Calculated properties

## ordered TiSi0.75Ge0.25 [Fmmm, No. 69], Ta_Ti center (site 2 of 2), 1-in-16 replacement
r²SCAN results
energy of substitution: 0.7 eV

## Ga2AlPAs2 [I-4m2, No. 119], Si_Al center, 1-in-5 replacement
rev-vdW-DF2 results
remark: doubtful: it includes the strain energy of another functional's geometry
energy of substitution: 1.9 eV